First-principles data

Formula	Space group	Case	Functional	Remark	Result
Mo2RhCo	Pmmm	-	PBEsol	-	electronic DOS in a window of about ±0.4 eV centered on the Fermi energy 0.764 states/eV per atom; G$_{VRH}$ 134.4 GPa; aggregate Young's modulus Y (VRH) 349.2 GPa; Poisson's ratio (Voigt–Reuss–Hill average) 0.299; aggregate compressional wave velocity V$_{P}$ 6.546 km/s; transverse elastic wave velocity in the polycrystal 3.506 km/s
hexagonal Al5 Ba3	#194	V$_{\mathrm{Ba}}^{0}$ center (14-fold site), 32-atom simulation cell	vdW-DF-cx	-	electronic DOS in a window of about ±0.4 eV centered on the Fermi energy 0.531 states/eV per atom
K3Ta2PbO9	P-3m1	neutral K vacancy (site 2 of 2), 30-atom cell	HSE06	-	electronic DOS in a window of about ±0.4 eV centered on the Fermi energy 0.439 states/eV per atom
cubic Bi1 Cu6 O8	#225	-	r2SCAN	-	electronic DOS in a window of about ±0.4 eV centered on the Fermi energy 0.560 states/eV per atom
monoclinic As3 Sr1	#12	-	PBEsol	-	electronic DOS in a window of about ±0.4 eV centered on the Fermi energy 0.160 states/eV per atom
rhombohedral N1 O1 Zr6	#148	-	r2SCAN	-	electronic DOS in a window of about ±0.4 eV centered on the Fermi energy 0.636 states/eV per atom
trigonal Cu1 Ga2 Zr6	#157	Ge$_{\mathrm{Ga}}$ center, 1 of 12 replaced	HSE06	doubtful: the cells may differ in a second way, such as a distortion that only some of them made, so their differences needn't come from the stated change	electronic DOS in a window of about ±0.4 eV centered on the Fermi energy 0.758 states/eV per atom
tetragonal Co1 Mo1 Ru1 Ti3	#99	V$_{\mathrm{Ti}}^{0}$ center (next to 4 Co, 4 Ru and 6 Ti), 24-atom simulation cell	HSEsol	-	electronic DOS in a window of about ±0.4 eV centered on the Fermi energy 0.662 states/eV per atom; near-E$_{F}$ spin polarization -2.45 %; total magnetization of the cell 1.703 μ_B; highest spin moment of any atom 1.550 μ_B